formula; space group; case; method; remark; result
ordered Hf0.5Ti0.5Al; P4/mmm; +1.5% [001]/[110] shear strain; DFT (PBEsol); without LO-TO splitting; highest-frequency Γ mode without LO–TO splitting 313 cm⁻¹
ZrSc2Fe3Pt6; C2/m; -; DFT-LDA; -; magnetic moment per atom 0.62 μ_B/atom